Crystal, Symmetry, Case, Functional, Remark, Result
MgCu2ZrC2, #123, "neutral C vacancy, supercell of 24 atoms", revTPSS, -, density of states within about 0.4 eV of the Fermi energy 0.506 states/eV per atom
Ca2NiH4, #65, "Pb at the Ca position, 1/8 substitution", RPBE, -, density of states within about 0.4 eV of the Fermi energy 0.291 states/eV per atom
TaSi4C5, #156, "Ti at the Ta position, 1/4 substitution", PBE, -, density of states within about 0.4 eV of the Fermi energy 0.184 states/eV per atom; DOS spin polarization near EF 4.41 %; net spin magnetisation per cell 0.881 Bohr magnetons; maximum local spin moment 0.282 Bohr magnetons
pyrite-type PdSe2, -, "Co at the Pd position, 25% Co-doped", vdW-DF2, -, density of states within about 0.4 eV of the Fermi energy 0.700 states/eV per atom
WSiC2, #156, "neutral Si vacancy, supercell of 36 atoms", PBEsol, -, density of states within about 0.4 eV of the Fermi energy 0.329 states/eV per atom
ordered NbS1.5Se0.5, #156, "Ta at the Nb position (next to 6 S), 1/8 substitution", GFN1-xTB (tight binding), "doubtful: the cells may differ in a second way, such as a distortion that only some of them made, so their differences needn't come from the stated change", density of states within about 0.4 eV of the Fermi energy 0.936 states/eV per atom
Au3Mg2, P-3m1, -, PBEsol, -, density of states within about 0.4 eV of the Fermi energy 0.328 states/eV per atom
ordered Ta0.5Nb0.5W2.5Mo0.5, #160, -, PBEsol, -, density of states within about 0.4 eV of the Fermi energy 0.444 states/eV per atom
CuAl7, #166, -, PBE, -, density of states within about 0.4 eV of the Fermi energy 0.370 states/eV per atom
β-Ti, -, -, LDA, -, density of states within about 0.4 eV of the Fermi energy 2.061 states/eV per atom
Pt3PdGeSi3, #6, "Al at the Si position (next to 2 Ge, 1 Pd and 5 Pt), 8.33% Al-doped", PBEsol, -, density of states within about 0.4 eV of the Fermi energy 0.253 states/eV per atom
VTaC2, P4/mmm, -, r2SCAN+D3(BJ)-ATM, -, density of states within about 0.4 eV of the Fermi energy 0.491 states/eV per atom